Simulation summary

crystal, system, theory, remark, theoretical shift in bandgap energy from the undoped to the doped crystal (host-like band edges) [eV]
indium-doped Si3Ge (P-4m2) with [In_Ge] = 1.5×10²¹ cm⁻³ (12.5% of that sublattice), "ordered-alloy model without spin-orbit coupling, periodic arrangement of neutral dopant atoms, undoped bulk r2SCAN cell dimensions", TASK on r2SCAN geometries, the same calculation in HSE06 missed its lab check, -0.203